DFT results

AlBPN (Pmc21) by PBEsol => avg. distance from P to its 2 NNs 2.027 Å